DFT results

ordered InGaS2.5Se0.5 (space group C2, no. 5), (100) slab, thickness t = 9.3 Å | LDA (remark: doubtful: the cells may differ in a second way, such as a distortion that only some of them made, so their differences needn't come from the stated change) | VBM depth below vacuum: 6.2 eV
GaMnMg2N4 (space group Pmn21, no. 31), (010) slab, thickness t = 11.4 Å | r2SCAN | VBM depth below vacuum: 3.6 eV
BiHgAs (space group P3m1, no. 156), (11-20) slab, thickness t = 10.2 Å | r2SCAN+SOC | VBM depth below vacuum: 4.4 eV
ordered In0.4Al0.6P0.4As0.6 (space group Imm2, no. 44), (100) slab, thickness t = 6.1 Å | TASK | VBM depth below vacuum: 5.3 eV
ordered MgBr0.5I1.5 (space group Pm, no. 6), isolated sheet, 2-layer stack | r2SCAN+D3(BJ) | VBM depth below vacuum: 6.6 eV
PdPt3Se8, isolated sheet | MS1 | VBM depth below vacuum: 5.7 eV
ordered MgS0.5Te0.5 (space group R3m, no. 160), (11-20) slab, thickness t = 12.8 Å | HSE06 | VBM depth below vacuum: 6.1 eV
HPN2 (space group P212121), (100) surface, 7.0 Å film | PBEsol | VBM depth below vacuum: 5.8 eV
pyroxene ZnCaGe2O6, (001) slab, thickness t = 7.9 Å | EV93 | VBM depth below vacuum: 6.0 eV
ordered SnS0.2Se0.8 (space group C2/m, no. 12), (100) slab, thickness t = 6.0 Å | LDA | VBM depth below vacuum: 5.0 eV
InAsS3, P substituting for As in a sheet, 1 in 4 | HSEsol | VBM depth below vacuum: 6.0 eV
CrSbSe (space group P213, no. 198), (001) slab, thickness t = 9.4 Å | PBEsol | VBM depth below vacuum: 4.8 eV
Pb6Se5 (space group C2/m), (010) surface, 6.3 Å film | HSE06 (remark: doubtful: this k-mesh is coarse for a metal) | VBM depth below vacuum: 5.0 eV
ordered Cs0.5K0.5C (space group Pnma, no. 62), (010) slab, thickness t = 5.9 Å | HSE06 | VBM depth below vacuum: 3.7 eV
Na2CrO4 (disodium chromate) (space group I-42m, no. 121), (100) slab, thickness t = 5.5 Å | HSE12s | VBM depth below vacuum: 7.7 eV
As2O3 (arsenic(III) oxide) (space group C2, no. 5), isolated sheet, 4-layer stack | r2SCAN+rVV10 | VBM depth below vacuum: 6.1 eV
Si4CGe3 (space group P3m1), (11-20) surface, 7.4 Å film | r2SCAN | VBM depth below vacuum: 5.1 eV
Ag2SbS3 (space group Imm2, no. 44), (100) slab, thickness t = 9.2 Å | r2SCAN | VBM depth below vacuum: 5.7 eV
CuCaAs (space group I41md, no. 109), (110) slab, thickness t = 7.2 Å | HSE06 | VBM depth below vacuum: 4.3 eV
Pt2HfS3Se3, tellurium substituting for sulfur (site 2 of 3) in a sheet, 1/9 substitution | HSE12s | VBM depth below vacuum: 6.0 eV
AgCuIn2Se4 (space group I-42m), (100) surface, 14.8 Å film | HSE06 | VBM depth below vacuum: 6.2 eV
Y2SrTe4 (space group Cmcm, no. 63), (010) slab, thickness t = 14.2 Å | EV93 | VBM depth below vacuum: 4.8 eV
ordered In0.2Al0.8As0.6Sb0.4 (space group Imm2, no. 44), (010) slab, thickness t = 8.4 Å | PBEsol | VBM depth below vacuum: 4.9 eV
ordered In0.25Ga0.25Al0.5P0.5Sb0.5 (space group Cm, no. 8), (010) slab, thickness t = 8.3 Å | r2SCAN | VBM depth below vacuum: 4.9 eV
ordered Ge0.2Si0.8 (space group I41/amd, no. 141), (101) slab, d_slab = 11.5 Å, hydrogen termination | MS-B86bl | VBM depth below vacuum: 4.7 eV
Ag2BaGeS4 (space group I222, no. 23), (001) slab, thickness t = 8.0 Å | HLE17 | VBM depth below vacuum: 6.8 eV
Ca4O3F2 (space group C2/m, no. 12), (110) slab, thickness t = 12.6 Å | HSE06 | VBM depth below vacuum: 4.8 eV
trigonal InNa3Cl6, (0001) slab, thickness t = 18.5 Å | PBEsol | VBM depth below vacuum: 8.2 eV
CaZnO2 (space group P3121), (10-10) surface, 6.3 Å film | PBEsol+D3(BJ) | VBM depth below vacuum: 4.5 eV
OsCoF6 (space group R-3, no. 148), (11-20) slab, thickness t = 13.0 Å | HISS | VBM depth below vacuum: 8.8 eV
GaLa2N3 (space group C2/c, no. 15), (001) slab, thickness t = 11.9 Å | LDA | VBM depth below vacuum: 4.2 eV
ZnCdMgS3 (space group Imm2, no. 44), (100) slab, thickness t = 7.9 Å | r2SCAN | VBM depth below vacuum: 6.3 eV